formula, symmetry, system, method, density of states within about 0.2 eV of the Fermi level [states/eV per atom]
YScZn6, P4/mmm, -, mBEEF, 0.746
Nb₂PdS₆, C2/m, pressure: 1.5 GPa, rVV10, 0.173